{"formula": "HCl adsorbed on the Mo(321) surface", "xc": "rev-vdW-DF2", "remark": "some starts fell apart, so it may be short-lived", "shortest adsorbate-to-substrate Cl–Mo bond distance [angstrom]": 2.63, "intra-adsorbate Cl–H bond length [angstrom]": 1.32}